First-principles data

Within HSE06, Be on C's site next to a vacancy of C in C [Fd-3m] (charge -1, spin 1/2, about Cs symmetry, nucleus: C with 3 C at 1.51 to 1.53 Å, 2.69 Å from the atom with the most spin, mean of 2 alike) is found to have a ¹³C Fermi contact term a of 97.2 MHz, a dipolar part of the ¹³C hyperfine interaction, (A∥ − A<sub>iso</sub>)/2 of 18.6 MHz, an atomic spin population (Voronoi partitioning) of 0.172 electrons, a PAW-sphere s spin population of the atom of 0.016 electrons and an atomic p spin population ρ<sub>p</sub> (PAW sphere) of 0.102 electrons. Within PBEsol on HSE06 geometries, the complex formed by a Mg atom occupying a Si lattice site and a Mg atom occupying a Si lattice site in 4H-carborundum (4H polytype, charge +1, spin 5/2, on the hexagonal site of Si and the quasi-cubic site of Si, about Cs symmetry, nucleus: C with 4 Si at 1.88 to 1.89 Å, 5.58 Å from the atom with the most spin, mean of 2 alike) (remark: not a gapped ground state in this method) is found to have a ¹³C Fermi contact term a of 1.86 MHz, a dipolar part of the ¹³C hyperfine interaction, (A∥ − A<sub>iso</sub>)/2 of 1.72 MHz and an atomic spin population (Voronoi partitioning) of 0.100 electrons.